formula  space group  method  volume [Å³/atom]
CsSb$_4$O$_6$I  P6/mmm  r2SCAN+rVV10  23
Ba$_2$La$_2$Mn$_4$O$_{11}$  I4/mmm  r2SCAN+U  13